According to optB88-vdW//rev-vdW-DF2, Al(CH$_{3}$)$_{2}$Cl adsorbed on the N(CH$_{3}$)$_{2}$-precovered Al-terminated Al$_{3}$Ti(110) surface (3.6 N(CH$_{3}$)$_{2}$/nm²) (1.4 nm² cell) (remark: the same calculation in rev-vdW-DF2 missed its lab check on clean surfaces; an adsorbed state may be short-lived) has an adsorption energy (negative if bound) of -0.71 eV.
According to HSE06-D3//r2SCAN+rVV10, hexafluorobutadiene adsorbed on bare bixbyite Y2O3(111) (coverage 0.52 per nm², intact) (remark: not checked against measurements; at best metastable, as a reacted form is lower in r2SCAN+rVV10) has an adsorption energy (negative if bound) of -2.86 eV.
At the optB88-vdW//rev-vdW-DF2 level, HCHO adsorbed on Ru(0001) precovered with 1.9 chd per nm² (1.59 nm² cell, chd: 1,3-cyclohexadiene) (remark: the same calculation in rev-vdW-DF2 missed its lab check on clean surfaces) shows an adsorption energy (negative if bound) of -1.46 eV.
According to optB88-vdW//rev-vdW-DF2, Ni(PF$_{3}$)$_{4}$ adsorbed on the mixed nickel/silicon-terminated (111) face of NiSi already covered with 5.2 chlorine atoms per square nanometer (1.54 nm² cell) (remark: the same calculation in rev-vdW-DF2 missed its lab check on clean surfaces; the search may have missed a lower arrangement of the layer) has an adsorption energy (negative if bound) of -0.77 eV and a change in adsorption energy from the clean surface (positive if weaker) of -0.03 eV.
According to rev-vdW-DF2, Co(tmeda)Cl2 adsorbed on Si-terminated CoSi2(111) precovered with 6.1 Co per nm² (1.49 nm² cell, tmeda: tetramethylethylenediamine) (remark: this method missed its lab check on clean surfaces; an adsorbed state may be short-lived) has an adsorption energy (negative if bound) of -2.59 eV.
At the optB88-vdW//rev-vdW-DF2 level, SiH(CH3)3 adsorbed on Mo(110) precovered with 4.5 N(CH3)2 per nm² (1.12 nm² cell) (remark: the same calculation in rev-vdW-DF2 missed its lab check on clean surfaces) shows an adsorption energy (negative if bound) of -0.49 eV.
According to RPBE//rev-vdW-DF2, H$_{2}$O on Cl/Rh(211) at an Cl precoverage of 5.6 atoms/nm² (1.07 nm² cell) (remark: the same calculation in rev-vdW-DF2 missed its lab check on clean surfaces) has an adsorption energy (negative if bound) of -0.20 eV and a change in adsorption energy from the clean surface (positive if weaker) of 0.03 eV.
At the optB88-vdW//rev-vdW-DF2 level, AlH2(dmap) adsorbed on Al/Cu-terminated η2-CuAl(001) (axes b < c < a) (dmap: 1-dimethylamino-2-propoxide) (remark: the same calculation in rev-vdW-DF2 missed its lab check) shows an adsorption energy (negative if bound) of -2.72 eV and a formation energy (against Al(s), CH4(g), H2O(g), NH3(g) and H2(g)) of 0.74 eV.
At the RPBE//rev-vdW-DF2 level, Ru(CO)4 adsorbed on Ru/Si-terminated CsCl-type RuSi(110) precovered with 16.5 Ru per nm² (0.97 nm² cell) (remark: the same calculation in rev-vdW-DF2 missed its lab check on clean surfaces; the program warned about an electronic state; an adsorbed state may be short-lived; it may split as it lands) shows an adsorption energy (negative if bound) of -3.31 eV.
According to RPBE//rev-vdW-DF2, CH$_{3}$ on Al/Ru-terminated RuAl(110) (remark: the same calculation in rev-vdW-DF2 missed its lab check) has an adsorption energy (negative if bound) of -1.58 eV and a formation energy (against CH4(g) and H2(g)) of 0.79 eV.
At the r2SCAN+rVV10 level, GaEt3 adsorbed on amorphous HfO2 with 6.7 F per nm² (coverage 0.84 per nm², intact) (remark: not checked against measurements; one small patch, and a learned potential made the glass; the surface is metastable, as it has a lower form) shows an adsorption energy (negative if bound) of -1.48 eV.
At the rev-vdW-DF2//r2SCAN+rVV10 level, GaEt3 adsorbed on bare rutile TiO2(110) (coverage 0.87 per nm², intact) (remark: not checked against measurements; depends on the slab's thickness; at best metastable, as a reacted form is lower in r2SCAN+rVV10) shows an adsorption energy (negative if bound) of -1.03 eV.